PBEsol run on hexagonal In2GaAlO6 [P-6m2, hexagonal], +2% biaxial strain in the (11-20) plane finished: min. optical phonon freq. at Γ (imag. as negative) = 84.36 cm⁻¹, ⟨ε_∞⟩ = 4.324, n_∞ (orientational average) = 2.079
PBEsol run on CoF2 [P42/mnm], -0.8% biaxial strain in the (001) plane (remark: doubtful) finished: min. optical phonon freq. at Γ (imag. as negative) = 70.80 cm⁻¹
r2SCAN run on hexagonal LaB2 [P6/mmm, hexagonal] finished: min. optical phonon freq. at Γ (imag. as negative) = 264.5 cm⁻¹
r2SCAN run on tetragonal Pb2SeTe [P4mm, tetragonal], -0.5% uniaxial strain along [001] finished: min. optical phonon freq. at Γ (imag. as negative) = -41.99 cm⁻¹
GFN1-xTB (tight binding) run on trigonal Ge7C [P3m1, trigonal] finished: min. optical phonon freq. at Γ (imag. as negative) = 34.62 cm⁻¹
PBEsol run on MgCd3S2Se2 [P3m1], on the lattice of MgZn3S2Se2 finished: min. optical phonon freq. at Γ (imag. as negative) = -29.95 cm⁻¹
PBE+D3(BJ) run on Sb2Se3, sheet finished: min. optical phonon freq. at Γ (imag. as negative) = 51.65 cm⁻¹
vdW-DF run on tetragonal YNi2P2 [I4/mmm, tetragonal] finished: min. optical phonon freq. at Γ (imag. as negative) = 121.7 cm⁻¹
SevenNet-l3i5 (machine-learned potential) run on tetragonal Al2AgCuCl8 [P-4, tetragonal] finished: min. optical phonon freq. at Γ (imag. as negative) = 30.30 cm⁻¹
PBE+D3(BJ) run on rhombohedral In2SeS [R3m, rhombohedral], +1.5% biaxial strain in the (0001) plane finished: min. optical phonon freq. at Γ (imag. as negative) = 42.13 cm⁻¹
SevenNet-l3i5 (machine-learned potential) run on SrMg4Hf [P-6m2] finished: min. optical phonon freq. at Γ (imag. as negative) = 50.76 cm⁻¹
PBEsol run on monoclinic Sc6BN7 [C2/m, monoclinic] finished: min. optical phonon freq. at Γ (imag. as negative) = -606.7 cm⁻¹